Calculated properties

orthorhombic Cs$_4$Cl$_3$Br [Cmmm, orthorhombic] / WC / calculated widest gap near the Fermi level 4.694 eV / calculated gap between filled and empty levels 4.694 eV